Simulation summary

1. Nd2MnGa6 [No. 225]: r²SCAN volume per atom 19.4 Å³/atom